DFT results

Calculations on SrPdGe3 in I4mm with r2SCAN, for the best-conducting or the mean polarisation yield an energy of the lowest plasmon for the best-conducting or the mean polarisation of 14.10 eV.